Simulation summary

* AgY2 (I4/mcm): HSE06 average volume per atom 28.3 Å^3/atom
* RhW (P4/mmm): PET-OMat-S (machine-learned potential) ΔHf -0.16 eV atom⁻¹
* Al2GaIn3Sb6 (P3m1): vdW-DF-C09 theoretical VBM–CBM gap 0.00 eV
* AgIn3Rh2 (P4/mmm): MS2 average DOS within approximately ±0.2 eV of the Fermi level 0.393 states/eV per atom